Calculated properties

[DFT-PBEsol] AlInO3 [Cm] (remark: doubtful): hole effective mass (harmonic mean over directions) = 3.382 m₀
[PET-MAD-S 1.6 (machine-learned potential)] GaBP2 (11-20) surface [P3m1], 3.5 Å thick film: specific surface energy = 0.54 J m⁻²
[r2SCAN+rVV10] VCrP2Se8 [P1]: a-axis lattice constant = 6.439 angstrom, cell parameter along the b axis = 6.921 angstrom, lattice parameter c = 6.921 angstrom
[PBE+D3(BJ)] Bi2Sb2SeTe5 [C2/m]: average volume per atom = 31.6 Å³/atom